Calculated properties

compound; space group; case; method; result; expt.
tetragonal TiAu4; #87; -; PBEsol+DMFT; "largest paramagnetic-state d-shell local moment at long times 0.331 Bohr magnetons; largest instantaneous d-shell magnetic moment 1.684 Bohr magnetons; quasiparticle mass enhancement factor m*/mb 1.279"; -
rhombohedral MgAl4As4Se; #160; in the CdAl4As4Se lattice; DFT-PBEsol; "minimum optical phonon frequency ω_min at the Γ point (imaginary modes negative) 39.03 cm^-1; average ε∞ 8.635; n∞ (orientational average) 2.939; signed birefringence (nε − nω) -0.068"; -
rhombohedral ordered ZnSe0.5Te0.5; #160; +1% equibiaxial strain in (0001); DFT-HSE06; calculated direct band gap 1.528 eV; unstrained ZnSe0.5Te0.5 (alloy, F-43m): band gap = 2.12 eV
Bi4SeTe5; C2/m; -; SevenNet-0+D3(BJ) (machine-learned potential); "shear modulus (VRH average) 12.31 GPa; VRH-averaged elastic modulus E 33.41 GPa; Γ-point frequency of the computational cell's topmost phonon branch 147.8 cm^-1; Hill-averaged Poisson ratio 0.357"; -